Calculated properties

Compound, Symmetry, Theory, 4d-projected electron count per Zr site in the occupied bands, 5s-projected electron count per Sb site in the occupied bands, Mean energy of the filled antimony 5s states measured from the Fermi level [eV], 5p-projected electron count per Sb site in the occupied bands, 4p-projected electron count per Se site in the occupied bands, Mean energy of the filled selenium 4p states measured from the Fermi level [eV]
Zr2SbSe6, C2/m, r2SCAN+rVV10, 2.7, 1.7, -9.21, 2.5, 4.5, -2.47